crystal  symmetry  system  functional  result
Zr2CuAl5  I4/mmm  -  r2SCAN meta-GGA  bulk elastic modulus 116 GPa
monoclinic GaTe  C2/m  interstitial chlorine  r²SCAN+rVV10, against HSE06's band edges  donor ionization energy ΔED from the conduction band edge 0.86 eV; EA − EV 0.82 eV; distance of the deepest charge transition level from the closer band edge 0.82 eV